Computed values

The band of the O-H stretch of hydrogen-bonded OH bonded to Si (one mode per cell) at the reacting site after the step O-H* + O-HfCl3* → (O)2HfCl2* + HCl (earlier: HfCl4 binds at O-H and loses Cl as HCl) on amorphous SiO2 with 4.1 OH per nm² (1.5 nm² cell) was studied in DFT (PBEsol) (remark: not checked against measurements; one small patch, and a learned potential made the glass; the product may have lower forms; rough, from few k-points), where its per-cell infrared absorption intensity summed over x and y in the surface plane equals 1900 km/mol. The band of the bend of SiH bonded to three Si (2 modes per cell) at the reacting site after the step H2Se(g) → SeH* + H* (at the two atoms of one dimer (bare Si and bare Si)) on otherwise Cl-passivated Si(001)-(2×1) surface (slab model with a cell area of 2.4 nm²) was studied in DFT (PBEsol) (remark: not checked against measurements; the product may have lower forms; rough, from few k-points), where its per-cell infrared absorption intensity summed over x and y in the surface plane equals 510 km/mol.